Simulation summary

When Rh3Ga2S2 (R-3m) is calculated with PBEsol, the elastic constant C33 is 202.6 GPa, the elastic constant C44 is 54.97 GPa, the Γ-point frequency of the computational cell's topmost phonon branch is 447.9 cm-1, the ν_VRH is 0.291, the vL (polycrystal) is 5.243 km/s and the vt (polycrystal) is 2.844 km/s.

We ran PBEsol on Ti2WMoC4 (R3m) and found that its elastic constant C33 is 541.4 GPa, its elastic constant C44 is 204.5 GPa, its ν_VRH is 0.246, its vL (polycrystal) is 8.130 km/s, its vt (polycrystal) is 4.718 km/s and its Debye temperature from elastic constants is 723.0 K.

When TaRh4 (I4/mmm) is calculated with r2SCAN, the elastic constant C33 is 422.8 GPa, the elastic constant C44 is 158.4 GPa, the ν_VRH is 0.295, the vL (polycrystal) is 5.614 km/s, the vt (polycrystal) is 3.025 km/s and the Debye temperature from elastic constants is 412.2 K.

When La8As5P (I-4) is calculated with PBEsol, the elastic constant C33 is 132.0 GPa, the elastic constant C44 is 29.65 GPa and the ν_VRH is 0.274.

When MgGa2SnAs4 (I-42m) is calculated with PBEsol, the elastic constant C33 is 89.94 GPa, the elastic constant C44 is 37.15 GPa, the ν_VRH is 0.293, the vL (polycrystal) is 4.531 km/s, the vt (polycrystal) is 2.452 km/s and the Debye temperature from elastic constants is 278.0 K.